{"formula": "Nb4Zr", "sg": "R-3m", "xc": "r2SCAN meta-GGA", "volume [Å³ per atom]": 18.9}
{"formula": "SnSe2O6", "sg": "P21/c", "case": "+1.2% biaxial strain in the (100) plane", "xc": "DFT (PBEsol)", "lowest optical phonon at the zone centre (negative if imaginary) [cm⁻¹]": 19.18}
{"formula": "Hg2Au2YMg", "sg": "P-3m1", "case": "on the lattice of MgYAu2Zn2", "xc": "r2SCAN meta-GGA", "mean distance to the nearest neighbour [Å]": 2.729, "mean distance from the Hg site to its 10 nearest neighbours [Å]": 2.939}
{"formula": "Pt2InF8", "sg": "C2/m", "xc": "HSE06 hybrid DFT", "density of states within about 0.4 eV of the Fermi level [states/eV per atom]": 0.173}